Simulation summary

formula  symmetry  case  functional  remark  mean atomic volume [Å³ per atom]
Zr₂TiAuN  No. 123  -  AM05  -  16.0
ZnHgBi₂As₂  No. 6  -  HSE06 hybrid DFT  -  25.3
VAu₃  No. 129  -  HISS  -  16.5
Sc₂ZrIn  No. 123  +1% isotropic strain within the (001) plane  DFT-LDA  -  21.5
chalcopyrite ZnSnP2  I-42d  -1% biaxial strain in the (001) plane  PET-OMat-S+D3(BJ) (machine-learned potential)  -  22.1
Li₂NaInCl₆  No. 146  -  HSE06 hybrid DFT  -  22.4
MgCdZn₂S₄  No. 8  +0.8% isotropic strain within the (001) plane  r²SCAN+SOC  -  21.8
Ge₃PbC₄  No. 187  -  GFN1-xTB (tight binding)  doubtful: it relaxed to a cell whose proportions differ from the given one's by over 8%  19.9
MgZn7O8  P3m1  -1.5% biaxial strain in the (0001) plane  MACE-MPA-0 (machine-learned potential)  -  12.2
YCoC₂  No. 38  -  DFT (PBEsol)  -  11.7
TaAu  No. 129  -  r2SCAN meta-GGA  -  17.6
HfZrS₂Se₂  No. 8  +2% uniaxial strain parallel to [010]  rVV10  -  24.7